Calculated properties

At the r²SCAN level, lithium rhodium protactinium sulfide (Li3Rh2PaS6) [C2/m] shows a volume of 17.1 Å³/atom.
According to r²SCAN, the Ni-Sn compound NiSn4 [Fddd] has a volume of 23.6 Å³/atom.
At the r2SCAN+U level, lithium lead iron oxide (Li4PbFeO6) [C2] shows a volume of 9.8 Å³/atom.
At the r2SCAN+rVV10 level, cesium manganese selenide (CsMnSe2) [Immm] shows a volume of 32.3 Å³/atom.